RPBE-D3//r2SCAN+rVV10 run on SiH2(NEt2)2 adsorbed on Si0.5Ge0.5(100)-(2×1), with one Cl on each dimer atom, molecular adsorbate, areal density 0.41 nm⁻² (remark: not checked against measurements; one random arrangement of the alloy) finished: adsorption energy, defined as E(adsorbate/surface) − E(surface) − E(free adsorbate) = -0.47 eV